r²SCAN gives Ti₃Ni₁₂Ga (space group P6̄m2, no. 187) (remark: the magnetic order is undecided) a net magnetization of 0.04 μB per atom.
r2SCAN+rVV10 predicts that SrMnSb₂ (space group P4/nmm, no. 129) has a net magnetization of 0.00 μB per atom.